Computed values

* α-GaN, W_i, net magnetization 2 μB (q = +2), 1 μB (q = +1), metastable geometry for q = +1: HISS (remark: this method missed its lab check) ε(2+/+) − Ev 3.33 eV, Ec − ε(2+/+) 0.73 eV
* free-standing 1T-SnS2 monolayer with an Fe interstitial inside the layer: rev-vdW-DF2 (remark: the same atoms are lower as another defect; such values missed their lab check) ε(+/0) − Ev 0.77 eV, Ec − ε(+/0) 0.71 eV, absolute (+1/0) transition level (vacuum level = 0) -6.17 eV
* zinc-blende GaAs [F-43m], Cu on Ga's site, in its lowest form at each charge: r2SCAN meta-GGA ε(-/2-) − Ev 0.42 eV, pressure coefficient of ε(-1/-2) − EV 7 meV/GPa, ∂(E_CBM − ε(-1/-2))/∂P 104 meV/GPa [lab value: GaAs (F-43m): defect level above the valence band = 0.44 eV (for Cu, substitutional, double acceptor, second acceptor level (Cu2-))]
* Zr_Se point defect in suspended monolayer 1T-ZrSe2: r²SCAN+rVV10 with spin–orbit coupling (remark: such values missed their lab check) ε(-/2-) − Ev 1.11 eV, Ec − ε(-/2-) -0.42 eV, absolute (-1/-2) transition level (vacuum level = 0) -4.72 eV
* diamond cubic Si [Fd-3m], Te_Si-V_Si complex, total magnetic moment 1 μB for q = -1 and 0 μB for q = -2: DD-r²SCAN (remark: it has rearranged away from the named sites) ε(-/2-) − Ev 1.03 eV, Ec − ε(-/2-) 0.11 eV
* vacancy of Se beside a vacancy of Se in free-standing monolayer PdSe2 (pentagonal): r²SCAN+rVV10 (remark: such values missed their lab check) ε(-/2-) − Ev 2.23 eV, Ec − ε(-/2-) -0.62 eV, absolute (-1/-2) transition level (vacuum level = 0) -3.38 eV
* O interstitial in an amorphous In-Ga mixed oxide (In:Ga = 1:5 by moles of metal), O_a–O_b peroxo species when q = 0, r(O_a–Ga) = 1.89 Å, r(O_a–In) = 2.19 Å, r(O_b–Ga) = 1.92, 1.99 Å: r2SCAN meta-GGA (remark: a learned potential made the glass; not checked against measurements, and a related check on crystals missed; one site in one model) ε(0/2-) − Ev 0.67 eV
* zinc indium gallium oxide (ZnInGaO4) [R3m], Cr_Ga: r²SCAN with HSE06 band edges (remark: less sure for a partly filled d or f shell; a charge may not be stable; an unsure finite-size correction; the carriers may be the host's own; the host's gap may be too narrow; this method missed its lab check) ε(3+/2+) − Ev 0.23 eV, Ec − ε(3+/2+) 2.80 eV
* Ge-I, Sb_Ge-V_Ge complex, total magnetic moment 2 μB for q = -1 and 1 μB for q = -2: HSE06 hybrid DFT (remark: the spin is unsure; depends on the cell's size) ε(-/2-) − Ev 0.36 eV, Ec − ε(-/2-) 0.43 eV
* γ-InSe, Zn_i: r²SCAN+rVV10 with HSE06 band edges (remark: a lower state may be missing; a charge may not be stable) ε(2+/+) − Ev 0.85 eV, Ec − ε(2+/+) 0.30 eV, ε(+/0) − Ev 0.98 eV, Ec − ε(+/0) 0.18 eV
* single C atom adsorbed on a suspended 2H-MoSe2 monolayer: r²SCAN+rVV10 with spin–orbit coupling (remark: the same atoms are lower as another defect; such values missed their lab check) ε(2+/+) − Ev -0.37 eV, Ec − ε(2+/+) 1.83 eV, absolute (+2/+1) transition level (vacuum level = 0) -5.85 eV, ε(+/0) − Ev 0.41 eV, Ec − ε(+/0) 1.05 eV, absolute (+1/0) transition level (vacuum level = 0) -5.07 eV
* one N atom replacing one O atom in amorphous In-Ga oxide (In:Ga atomic ratio 1:1), where the host O had one 1.83 Å bond to Ga and two bonds to In of 2.09 and 2.10 Å: r2SCAN meta-GGA (remark: a learned potential made the glass; not checked against measurements, and a related check on crystals missed; one site in one model; includes a lasting rearrangement of the glass) ε(+/-) − Ev 0.54 eV